DFT results

| Crystal | Symmetry | System | Functional | Tensile surface stress τ averaged over in-plane directions [N/m] |
|---|---|---|---|---|
| Nb10Si7 (10-11) | #162 | top layer Nb, then Si | r²SCAN | 2.6 |